{"formula": "F_i near the a-HfO2/a-InGa3Zn2O8 interface", "case": "distance to interface 1 = 5.4 Å, in a-InGa3Zn2O8, CN(Ga) = 1 at q = +1, CN(Zn) = 2 at q = -1", "xc": "hybrid DFT (HSE06)", "remark": "one site in one model; a metastable level; the glass itself may hold the carrier; includes a wider rearrangement of the stack; involves a charge at which the stack's own anions bond to each other; the defect moves or rebonds away from this site; this method missed its lab check", "trap energy ET − EV for the +1/0 transition, with respect to the a-InGa3Zn2O8 valence band [eV]": 2.63, "EC − Et (+1/0, a-InGa3Zn2O8) [eV]": 0.23, "trap energy ET − EV for the +1/0 transition, with respect to the a-HfO2 valence band [eV]": 2.23, "EC − Et (+1/0, a-HfO2) [eV]": 3.33}